First-principles data

Os2KO6 (P-1, No. 2) by r2SCAN, for the best-conducting or the mean polarisation -> lowest plasmon resonance energy (max-conductivity or avg. polarization) 2.34 eV
NiCaSi (Pnma, No. 62) by r2SCAN+rVV10 -> bandwidth of hyperbolic dispersion 0.00 eV, C* 3, color coordinate L* 68, a* value 1, b* component in CIE L*a*b* color space -3, smallest principal plasma frequency ħω_p 3.40 eV